{"compound": "cubic perovskite MgTiO3", "method": "DFT-PBE", "remark": "doubtful", "hole mass (harmonic mean over directions) [m_e]": 1.438}
{"compound": "ThRu2Pb2", "space_group": "I4/mmm", "method": "MS2", "density of states within about 0.2 eV of the Fermi level [states/eV per atom]": 0.494}
{"compound": "Ba3ZrTi2O9", "space_group": "P4/mmm", "system": "sheared by +3% between the [110] and [001] axes", "method": "MACE-MPA-0 (machine-learned potential)", "shear stress [GPa]": 2.860}
{"compound": "CaCdTe2Se8", "space_group": "I-4", "system": "at 4 GPa", "method": "PET-OMat-S (machine-learned potential)", "volume [Å³/atom]": 25.7}